At the r2SCAN meta-GGA level, a Ti2Co3Al3(11-20) slab [R3m, No. 160] (4.1 Å slab) (remark: doubtful) shows a density of states within about 0.2 eV of the Fermi level of 0.727 states/eV per atom, a spin polarisation near the Fermi level of -26.93 % and a largest spin moment on one atom of 2.073 μB.

At the B3LYP level, GeSeS [Ima2, No. 46] shows a computed band gap of 2.5 eV.

According to rev-vdW-DF2, a neutral Se antisite on the Ge site in a sheet of GeSb2Se4 (simulation box of 28 atoms) (remark: doubtful) has an ionization potential of 4.9 eV.

According to WC, LiSc [P4/mmm] has a density of states within about 0.2 eV of the Fermi level of 1.161 states/eV per atom and a mean Fermi velocity of 2.844 10⁵ m/s.

According to PBE+D3(BJ), a neutral F interstitial in Janus SnSSe [P3m1] (27-atom cell) has a largest shift of a host atom of 1.698 Å.

At the SCAN level, a substitutional Ba impurity at the Sr site in C15 SrPt2 (1 out of 8) (remark: doubtful: it includes the strain energy of another functional's geometry) shows a substitution energy of 0.4 eV.

According to r2SCAN meta-GGA, a substitutional Ge impurity at the Bi site in wittichenite Cu3BiS3 (1 out of 4) has a computed widest gap near the Fermi level of 0.896 eV and a computed gap between filled and empty levels of 0.000 eV. In the lab, undoped Cu3BiS3 (P212121) shows a band gap of 1.2 eV (indirect, approximate, optical absorption).

At the DFT (PBE) level, NiTeSe [P3m1, No. 156] shows a density of states within about 0.2 eV of the Fermi level of 0.479 states/eV per atom and a mean Fermi velocity of 5.468 10⁵ m/s.